Calculated properties

interfacial diffusion of S at the Rh(111)/TaN(0001) coincidence interface with Ta-terminated WC-type TaN (16:13 surface unit cells, twist angle 13.9°, in-plane strain in TaN of 1.5% and 1.5%) was studied in DFT (PBEsol) (remark: the same calculation in r2SCAN missed its lab check; an idealized interface; may depend on the cell's width), where its segregation energy from its most stable site in bulk Rh (negative if bound) equals -0.75 eV.
Within RPBE, Sn at the Σ9 symmetric tilt GB in fcc Rh with boundary plane (114) and tilt axis [1-10] (0.82 at/nm² of solute) (remark: the same calculation in r2SCAN missed its lab check) is found to have a segregation energy from its most stable site in bulk Rh (negative if bound) (most stable site) of -0.60 eV.